Calculated properties

formula & system & theory & remark & result \\
\hline
silicon nitride wet-etch step in which H2O cleaves the Si-N bond of the model cluster Si(NH2)3-NHSiF3 in aqueous solution & alt. to lowest path found, associative mechanism, pure H₂O, 3 additional explicit H₂O & PBE0-D3(BJ)/SMD//B3LYP-D4 & this method missed its lab check; ωB97M-V's Si-N barriers are far below those from measured etch rates & ΔG‡(25 °C, largest rise from reactants or any earlier minimum) 89.9 kJ/mol \\
the aqueous cleavage of the Si-O bond of Si(OSiH3)F2-OSiH3 (a cluster model of SiO2) by water (helped by HF) & 3 further explicit waters, etchant at 1 mol/L, an alternative to the lowest path found, associative path & ωB97M-V/SMD//B3LYP-D4 & this method missed its lab check & ΔG‡(25 °C, largest rise from reactants or any earlier minimum) 61.4 kJ/mol \\
Si–Si bond rupture on H₂O attack in aqueous medium (silicon represented by the cluster SiH(SiH3)F–SiH3) & alt. to lowest path found, associative mechanism, pure H₂O, 3 additional explicit H₂O & PBE0-D3(BJ)/SMD//B3LYP-D4 & this method missed its lab check & ΔG‡(25 °C, largest rise from reactants or any earlier minimum) 95.2 kJ/mol \\
breaking of the silicon-silicon bond in SiH2(OH)-SiH2OH (a molecular model of silicon) by the F⁻ ion in water & extra explicit waters: 3, etchant: 1 M, mechanism: associative & LC-ωPBE-D3(BJ)/SMD//B3LYP-D4 & this method missed its lab check & ΔG‡(25 °C, largest rise from reactants or any earlier minimum) 85.5 kJ/mol; log10 of the Eyring rate constant per bond (s⁻¹) at 25 °C and 1 M etchant -2.2 \\
Zr–O bond cleavage in Zr(OH)3-OZr(OH)3 (a cluster model of ZrO2) by HF in aqueous solution & extra explicit waters: 3, etchant: 1 M, path: new group binds to the metal first & ωB97M-V/SMD//B3LYP-D4 & this method missed its lab check; the metal has fewer neighbors than in many solids, so may react far more easily than its film; the metal may hold too few waters; ωB97M-V's barriers on metals are below measured ones; forms with a further bridge, which can be much lower, were left out & ΔG‡(25 °C, largest rise from reactants or any earlier minimum) 55.1 kJ/mol; log10 of the Eyring rate constant per bond (s⁻¹) at 25 °C and 1 M etchant 3.1 \\
Si–N bond-breaking reaction between HF2⁻ and a cluster mimicking silicon nitride (Si(OH)3-NHSiH3) under aqueous conditions & extra explicit waters: 3, etchant: 1 M, mechanism: associative & LC-ωPBE-D3(BJ)/SMD//B3LYP-D4 & this method missed its lab check; ωB97M-V's Si-N barriers are far below those from measured etch rates & ΔG‡(25 °C, largest rise from reactants or any earlier minimum) 59.2 kJ/mol; log10 of the Eyring rate constant per bond (s⁻¹) at 25 °C and 1 M etchant 2.4 \\
aqueous cleavage of the Si-O bond of SiH-O at a corner of the cage Si4O6, whose other corners bear H (a cluster model of hydrogen silsesquioxane) by water & alt. to lowest path found, associative mechanism, pure H₂O, 3 additional explicit H₂O & PBE0-D3(BJ)/SMD//B3LYP-D4 & this method missed its lab check; rough, as a constrained structure stands in for a saddle & ΔG‡(25 °C, largest rise from reactants or any earlier minimum) 55.7 kJ/mol \\
the aqueous cleavage of the Ge-Si bond of Ge(SiH3)2F-SiH3 (a cluster model of SiGe) by F⁻ & 3 further explicit waters, etchant at 1 mol/L, an alternative to the lowest path found, associative path & PBE0-D3(BJ)/SMD//B3LYP-D4 & this method missed its lab check; rough, as a constrained structure stands in for a saddle; ωB97M-V's barriers for Ge and SiGe are far above those from measured etch rates & ΔG‡(25 °C, largest rise from reactants or any earlier minimum) 154.6 kJ/mol \\
cleavage of the Si–C bond of Si(OSiH3)3–CH3, a molecular model of a low-κ organosilicate dielectric, by a pair of HF molecules in water & 3 additional explicit water molecules, 1 M preassociated etchant, associative pathway & PBE0-D3(BJ)/SMD//B3LYP-D4 & this method missed its lab check & ΔG‡(25 °C, largest rise from reactants or any earlier minimum) 179.3 kJ/mol; log10(k_Eyring/s⁻¹) per bond at 25 °C with 1 mol/L pre-associated etchant -18.6 \\
the aqueous cleavage of the In-P bond of In(OH)2(H2O)-PH2 (a cluster model of InP) by acetic acid & 3 further explicit waters, etchant at 1 mol/L, a path on which the metal first binds the new group & r²SCAN-D4/SMD//B3LYP-D4 & this method missed its lab check; the metal has fewer neighbors than in many solids, so may react far more easily than its film; the metal may hold too few waters; ωB97M-V's barriers on metals are below measured ones & ΔG‡(25 °C, largest rise from reactants or any earlier minimum) 85.5 kJ/mol; log10 of the Eyring rate constant per bond (s⁻¹) at 25 °C and 1 M etchant -2.2 \\
Si-Si bond cleavage by aqueous HF in the Si(GeH3)(SiH3)(OH)-SiH3 cluster model of SiGe & extra explicit waters: 3, etchant: 1 M, mechanism: associative & r²SCAN-D4/SMD//B3LYP-D4 & this method missed its lab check & ΔG‡(25 °C, largest rise from reactants or any earlier minimum) 92.0 kJ/mol; log10 of the Eyring rate constant per bond (s⁻¹) at 25 °C and 1 M etchant -3.3 \\
aqueous-phase hydrolysis of the Si-O linkage by water in the Si(OSiH3)F2-OSiH3 cluster representing SiO2 & alt. to lowest path found, associative mechanism, pure H₂O, 3 additional explicit H₂O & DLPNO-CCSD(T)/CBS//B3LYP-D4 plus ωB97M-V/SMD solvation & this method missed its lab check & ΔG‡(25 °C, largest rise from reactants or any earlier minimum) 57.7 kJ/mol \\
the aqueous oxidation of the Si-Ge bond of SiH(GeH3)(SiH3)-GeH3 (a cluster model of SiGe) by HO2⁻ & 3 further explicit waters, etchant at 1 mol/L, multistep oxidation & r²SCAN-D4/SMD//B3LYP-D4 & this method missed its lab check; ωB97M-V's barriers for Ge and SiGe are far above those from measured etch rates & ΔG‡(25 °C, largest rise from reactants or any earlier minimum) 36.6 kJ/mol; log10 of the Eyring rate constant per bond (s⁻¹) at 25 °C and 1 M etchant 6.4 \\
the aqueous oxidation of the Ge-H bond of GeH(SiH3)F-H (a cluster model of SiGe) by H2O2 & 3 further explicit waters, etchant at 1 mol/L, an alternative to the lowest path found, one-step oxidation & r²SCAN-D4/SMD//B3LYP-D4 & this method missed its lab check; ωB97M-V's barriers for Ge and SiGe are far above those from measured etch rates & ΔG‡(25 °C, largest rise from reactants or any earlier minimum) 89.5 kJ/mol \\
aqueous cleavage of the Si-Sb bond of SiH2(OH)-SbH2 (a cluster model of antimony-doped silicon) by HF2⁻ & extra explicit waters: 3, etchant: 1 M, mechanism: associative & r²SCAN-D4/SMD//B3LYP-D4 & this method missed its lab check; the vibrations don't confirm a saddle & ΔG‡(25 °C, largest rise from reactants or any earlier minimum) 46.3 kJ/mol; log10 of the Eyring rate constant per bond (s⁻¹) at 25 °C and 1 M etchant 4.7 \\
aqueous cleavage of the Si-O bond of Si(CH2Cl)(OH)2-OSiH3 (a cluster model of a low-k film or a silane's monolayer) by HF with H3O⁺ & 1 M pre-complexed etchant, +3 explicit H2O, associative route, alternative to the lowest route found & ωB97M-V/SMD//B3LYP-D4 & this method missed its lab check; the vibrations don't confirm a saddle & ΔG‡(25 °C, largest rise from reactants or any earlier minimum) 70.0 kJ/mol \\